DFT results

HSE06-D3//r2SCAN+rVV10 run on AlMe2(OiPr) adsorbed on GaN(0001), with OH on three in four of the top Ga atoms and H2O on the rest, coverage 0.95 per nm², reacted: AlC5H14O (with H from the surface, on O) (remark: not checked against measurements; the slab has an unscreened polarization field; counts from the monomer, though the vapour can be largely dimers; the surface is metastable, as it has a lower form; other products may be lower) finished: reaction energy for chemisorption from the gas, with reaction at the surface (negative = exothermic) = -2.24 eV
HSE06-D3//r2SCAN+rVV10 run on SiMe3(NHSiMe3) adsorbed on bare monoclinic HfO2(001), coverage 0.95 per nm², reacted: split into SiC3H10N (on Hf) and SiC3H9 (on O), 1 Si-N bond opened (remark: not checked against measurements; the surface is metastable, as it has a lower form; other products may be lower) finished: reaction energy for chemisorption from the gas, with reaction at the surface (negative = exothermic) = -3.37 eV
rev-vdW-DF2//r2SCAN+rVV10 run on SiH(NMe2)3 adsorbed on bare wurtzite ZnO(10-10), coverage 0.75 per nm², reacted: split into SiC6H18N3 (on O and Zn) and H (on Zn), 1 Si-H bond opened (remark: not checked against measurements; other products may be lower) finished: reaction energy for chemisorption from the gas, with reaction at the surface (negative = exothermic) = -2.39 eV